Simulation summary

When Rh(111) on LaAlO3(10−14) (rhombohedral perovskite structure) is calculated with r2SCAN+rVV10 with HSE06 band edges, the n-type SBH is 2.09 eV.
We ran DFT (r2SCAN) on the HfSi2/ZnO (10-10) contact and found that its interface energy is -1.83 J/m^2.
When Si with a Si0.1Hf0.9O2 overlayer is calculated with dielectric-dependent PBE0 (remark: a learned potential made the glass; this method failed its lab check), the computed electronic band gap of the insulating layer is 6.479 eV.
We ran r2SCAN+rVV10 on NbGa3 (001)/Ba2ZrO4 (001) (remark: this method failed a lab check: work of separation) and found that its interfacial work of separation is 0.91 J/m^2.
When the W0.75Mo0.25Te2/MoTe2 vdW heterojunction is calculated with r2SCAN+rVV10, the adhesion energy is 17.07 meV/Å², the d_interlayer is 3.901 Å and the potential step due to the interface dipole is 0.011 eV.
When P in place of Si at the interface of NiSi2(110) on Si(110) (1.59×10¹⁴ per cm²) is calculated with hybrid DFT (HSE06) (remark: a nearly equal site gives another shift; an idealized interface; the same calculation in r2SCAN failed its lab check), the dopant segregation energy (interface minus Si bulk) is -0.61 eV, the energy of segregation to the interface from within NiSi2 is -0.79 eV, the partition energy ΔE_part (NiSi2 − Si) is 0.18 eV and the ΔΦBn (doped − undoped) is -0.34 eV.
We ran r2SCAN with HSE06 band edges on Mo3S4 on Ge(001) (remark: this method failed its lab check) and found that its n-type SBH is 0.63 eV and its p-type SBH is 0.02 eV.
When PtSb (10-10)/cubic GeTe (100) is calculated with r2SCAN+rVV10, the d_min (film–substrate) is 2.84 Å and the interface dipole potential step ΔV is 0.07 eV.